{"formula": "Co", "sg": "Fm-3m", "case": "no spin", "xc": "r2SCAN meta-GGA", "volumetric mass density [g/cc]": 9.88, "E_coh [eV atom⁻¹]": 4.20, "electronic DOS g(E_F) [per eV per atom]": 1.853, "experiment": "Co (fcc, Fm-3m): cohesive energy 440 kJ/mol (heat of atomization at 298 K); Co (α, fcc, Fm-3m): density 8.7 g/cm³ (high-temperature phase)"}
{"formula": "PdAs2O6", "sg": "P-31m, trigonal", "xc": "r2SCAN meta-GGA", "volumetric mass density [g/cc]": 6.15, "formation energy ΔE_cp relative to the most competing phases [meV atom⁻¹]": -22}
{"formula": "Ti4MoC5", "sg": "P6_3/mmc, hexagonal", "xc": "r2SCAN meta-GGA", "bulk modulus B [GPa]": 284}
{"formula": "AgIrS2", "sg": "P2_1/m, monoclinic", "xc": "DD-r2SCANH with spin-orbit coupling", "computed VBM–CBM gap [eV]": 1.63}
{"formula": "AgInGeS4", "sg": "I-4, tetragonal", "xc": "r2SCAN+rVV10", "magnetic moment per atom [μ_B/atom]": 0.00}
{"formula": "Ag2Ga2TeS3", "sg": "C2, monoclinic", "xc": "an optimally tuned hybrid with spin-orbit coupling", "computed VBM–CBM gap [eV]": 2.25}
{"formula": "Cu3NiO6", "sg": "P2/m, monoclinic", "xc": "r2SCAN meta-GGA", "largest atomic magnetic moment [Bohr magnetons]": 0.82, "saturation magnetisation μ_0M_s [T]": 0.00, "Fermi-level spin polarization magnitude [%]": 0.00, "E(lowest non-FM order) − E(FM) [meV per magnetic atom]": -9}
{"formula": "ErSiH", "sg": "Cmcm", "case": "(130) surface", "xc": "r2SCAN meta-GGA", "specific surface energy [J/m^2]": 1.04}